{"formula": "Nb₃Ni₈", "sg": "No. 12", "xc": "r²SCAN", "remark": "doubtful: it includes the strain energy of another functional's geometry", "formation energy [eV per atom]": -0.25}
{"formula": "K₃S₂O", "sg": "No. 143", "xc": "PBE+D2", "remark": "doubtful: it includes the strain energy of another functional's geometry", "formation energy [eV per atom]": -1.14}
{"formula": "alpha-germanium monosulfide", "case": "ultrathin sheet, 1 layer", "xc": "rev-vdW-DF2", "formation energy [eV per atom]": -0.27}
{"formula": "ordered TaWMoAs₂.₅P₀.₅", "sg": "No. 8", "xc": "GGA-PBE", "formation energy [eV per atom]": -0.25}
{"formula": "Ag₂CS₃", "sg": "No. 36", "xc": "GGA-PBE", "formation energy [eV per atom]": 0.13}
{"formula": "TiVSi₄", "sg": "No. 13", "xc": "r²SCAN", "remark": "doubtful: it includes the strain energy of another functional's geometry", "formation energy [eV per atom]": -0.47}
{"formula": "AlGaO3", "sg": "R3c", "xc": "r²SCAN", "formation energy [eV per atom]": -2.68}
{"formula": "Pb₃S₂Se", "sg": "No. 164", "xc": "GGA-PBEsol", "formation energy [eV per atom]": -0.55}
{"formula": "TiBiSc₂O₆", "sg": "No. 146", "xc": "GGA-PBEsol", "formation energy [eV per atom]": -2.83}
{"formula": "NbCoPb", "sg": "No. 216", "xc": "GGA-PBEsol", "remark": "doubtful", "formation energy [eV per atom]": 0.00}
{"formula": "ordered Mg₀.₅Zn₀.₅O", "sg": "No. 156", "xc": "GGA-PBE", "formation energy [eV per atom]": -2.05}
{"formula": "AlGa2N3", "sg": "P-3m1", "xc": "PET-OMAD-S (machine-learned potential)", "formation energy [eV per atom]": -0.57}